Simulation summary

We ran r2SCAN on Nb2Mn4Ga3C3 (C2/c) and found that its nearest neighbours (Mn–C) is 2.03 Å, its nearest neighbours (Nb–C) is 2.15 Å and its nearest neighbours (Mn–Ga) is 2.62 Å.
When Ba2Pt4ZnSn3 (P-4m2, tetragonal) is calculated with r2SCAN, the nearest neighbours (Pt–Sn) is 2.68 Å, the nearest neighbours (Pt–Zn) is 2.68 Å and the nearest neighbours (Ba–Zn) is 3.53 Å.
When LiHgAs (Fddd, orthorhombic) is calculated with r2SCAN, the nearest neighbours (Hg–As) is 2.50 Å and the nearest neighbours (Li–As) is 2.71 Å.
When SrZn2Al2 (I4/mmm, tetragonal) is calculated with r2SCAN, the nearest neighbours (Zn–Al) is 2.60 Å and the nearest neighbours (Sr–Al) is 3.39 Å.
When CuWO4 (P-1, triclinic) is calculated with r2SCAN+U, the nearest neighbours (W–O) is 1.75 Å and the nearest neighbours (Cu–O) is 1.90 Å.
We ran r2SCAN+rVV10 on C9H6BrNO (C2/c, monoclinic) and found that its nearest neighbours (H–O) is 1.01 Å, its nearest neighbours (C–H) is 1.08 Å, its nearest neighbours (C–N) is 1.32 Å, its nearest neighbours (C–O) is 1.33 Å, its nearest neighbours (C–C) is 1.37 Å and its nearest neighbours (C–Br) is 1.89 Å.
When Ca2YIn9 (P4/mmm, tetragonal) is calculated with r2SCAN, the nearest neighbours (In–In) is 3.28 Å, the nearest neighbours (Y–In) is 3.28 Å and the nearest neighbours (Ca–In) is 3.29 Å.
When Rb2La2PaSe6 (C2/m, monoclinic) is calculated with r2SCAN+rVV10, the nearest neighbours (Pa–Se) is 2.87 Å, the nearest neighbours (La–Se) is 3.01 Å and the nearest neighbours (Rb–Se) is 3.46 Å.
We ran r2SCAN+rVV10 on TlBi2 (P6/mmm, hexagonal) and found that its nearest neighbours (Bi–Bi) is 3.27 Å and its nearest neighbours (Tl–Tl) is 3.37 Å.
We ran r2SCAN on Nb2Pd8Ge (Immm, orthorhombic) and found that its nearest neighbours (Pd–Ge) is 2.36 Å, its nearest neighbours (Pd–Pd) is 2.67 Å and its nearest neighbours (Nb–Pd) is 2.74 Å.
When La4BiSbN (Cmcm, orthorhombic) is calculated with r2SCAN+rVV10, the nearest neighbours (La–N) is 2.36 Å, the nearest neighbours (La–Sb) is 3.28 Å and the nearest neighbours (La–Bi) is 3.42 Å.
When Ti2RhIr (Cmmm, orthorhombic) is calculated with r2SCAN, the nearest neighbours (Ti–Ir) is 2.69 Å and the nearest neighbours (Ti–Rh) is 2.69 Å.
When C2H10MoN2O10S2 (C2/c, monoclinic) is calculated with r2SCAN+U+rVV10, the nearest neighbours (N–H) is 1.03 Å, the nearest neighbours (H–C) is 1.09 Å, the nearest neighbours (S–O) is 1.44 Å and the nearest neighbours (Mo–O) is 1.70 Å.
When Y3CuAl3 (C2/m) is calculated with r2SCAN, the nearest neighbours (Cu–Al) is 2.49 Å, the nearest neighbours (Al–Al) is 2.61 Å and the nearest neighbours (Y–Al) is 3.05 Å.
When CsRe(CN)3 (Fm-3m, cubic) is calculated with r2SCAN, the nearest neighbours (C–N) is 1.18 Å, the nearest neighbours (Re–N) is 2.01 Å, the nearest neighbours (Re–C) is 2.04 Å and the nearest neighbours (Cs–C) is 3.74 Å.
We ran r2SCAN+rVV10 on Fr2KH3 (Immm, orthorhombic) and found that its nearest neighbours (K–H) is 2.85 Å and its nearest neighbours (Fr–H) is 3.09 Å.
We ran r2SCAN+rVV10 on Cs2Tl12O7 (P-3, trigonal) and found that its nearest neighbours (Tl–O) is 2.45 Å and its nearest neighbours (Cs–O) is 3.00 Å.
We ran r2SCAN on MoNi5Rh6 (Cmmm, orthorhombic) and found that its nearest neighbours (Ni–Rh) is 2.57 Å and its nearest neighbours (Mo–Rh) is 2.61 Å.
We ran r2SCAN on Zr3TiN (Pm-3m) and found that its nearest neighbours (Zr–N) is 2.25 Å and its nearest neighbours (Zr–Ti) is 3.19 Å.
We ran r2SCAN on CsEu2F8 (Cmmm, orthorhombic) and found that its nearest neighbours (Eu–F) is 2.20 Å, its nearest neighbours (F–F) is 2.21 Å and its nearest neighbours (Cs–F) is 3.10 Å.
When V5As3 (I4/mcm) is calculated with r2SCAN, the nearest neighbours (As–As) is 2.45 Å, the nearest neighbours (V–V) is 2.45 Å and the nearest neighbours (V–As) is 2.51 Å.
We ran r2SCAN on InSe2O5F (C222_1, orthorhombic) and found that its nearest neighbours (Se–O) is 1.67 Å and its nearest neighbours (In–F) is 2.12 Å.
When Sr2MgPt4Sb3 (P-4m2) is calculated with r2SCAN, the nearest neighbours (Pt–Sb) is 2.62 Å, the nearest neighbours (Mg–Pt) is 2.67 Å and the nearest neighbours (Sr–Pt) is 3.47 Å.
We ran r2SCAN+U+rVV10 on PbMoCl6 (C2/c, monoclinic) and found that its nearest neighbours (Mo–Cl) is 2.36 Å and its nearest neighbours (Pb–Cl) is 3.01 Å.